First-principles data

MgCd2S2Se in No. 44; PBEsol; bulk modulus: 57 GPa
Zr2TiCu in P4/mmm; HSE06; calculated band gap: 0.0 eV